Calculated properties

Task: estimate the r2SCAN+rVV10 result for Rb3Cu2PuCl9 in C2/m.
Answer: magnetisation 0.12 T and spin polarisation at Fermi level 100 %